PET-OMat-S (machine-learned potential) gives Sc2NiPd (P4/mmm) a volume of 17.1 Å³/atom.

MACE-MPA-0 (machine-learned potential) predicts that NiPd2HfGe2 (P-4m2, No. 115) has a volume of 16.2 Å³/atom.

PET-OMAD-S (machine-learned potential) predicts that AlCr4Mo (F-43m, No. 216) has a volume of 12.5 Å³/atom.

MACE-MPA-0 (machine-learned potential) predicts that K2AuCuSe2 (C2/m) (+0.75% biaxial strain in the (010) plane) has a volume of 33.0 Å³/atom.

PBEsol predicts that Sb2O2Te (I4/mmm, No. 139) has a volume of 18.3 Å³/atom.

r2SCAN gives Os3Mo (Pmmn, No. 59) (+0.75% equibiaxial strain in (100)) a volume of 14.5 Å³/atom.

rVV10 gives MoHfSe4 (Cm, No. 8) a volume of 23.0 Å³/atom.

r²SCAN+D3(BJ) predicts that TaW3Se8 (P-6m2, No. 187) has a volume of 20.9 Å³/atom.

r2SCAN predicts that SnHfS2Te2 (Imma, No. 74) (+1.2% equibiaxial strain in (001)) has a volume of 28.4 Å³/atom.

r2SCAN predicts that Zr6CN5 (C2/m, No. 12) (uniaxial strain ∥ [010]: -1%) has a volume of 12.2 Å³/atom.

r2SCAN gives ordered VTa0.5Nb0.5O4 (Cmm2, No. 35) (antiferromagnetic order between adjacent (110) planes) a volume of 11.1 Å³/atom.

MACE-MPA-0 (machine-learned potential) gives Nb8Pd (Fmmm) a volume of 17.9 Å³/atom.

rev-vdW-DF2 predicts that Xe (P63/mmc) (at 2 GPa) has a volume of 46.1 Å³/atom.

r2SCAN predicts that Ga2Al6N4Sb3As (Cm) (+3% uniaxial strain along [010]) has a volume of 18.6 Å³/atom.

PBEsol gives CoFe3N4 (Pmm2) a volume of 9.2 Å³/atom.

SevenNet-0+D3(BJ) (machine-learned potential) predicts that CdMnSe2 (R3m) (remark: not the ground state) has a volume of 26.8 Å³/atom.